Simulation summary

| Formula | System | Functional | Remark | IR intensity per cell with the field normal to the surface [km/mol] |
|---|---|---|---|---|
| (101) surface of α-cristobalite SiO2 with 4.9 Q³ silanols/nm² | band of the Si-O stretch of O bonded to B and Si (mixed with the bend of OH bonded to Si; motion of the slab's own bonds; one mode per cell) at the reacting site after the step O-H* + BCl3 → O-BCl2* + HCl, 1.6 nm² cell | PBEsol | not checked against measurements; the product may have lower forms | 190 |